First-principles data

Crystal & Symmetry & Method & Remark & E$_{mix}$ (ref. Pb$_3$CdSSe$_3$ and Pb$_3$CdTeSe$_3$, both P4mm) [meV atom⁻¹] \\
\hline
ordered Pb$_3$CdTe$_{0.5}$S$_{0.5}$Se$_3$ & I4mm, tetragonal & r2SCAN & doubtful: the cell and its end members may not have kept one structure & 5.098 \\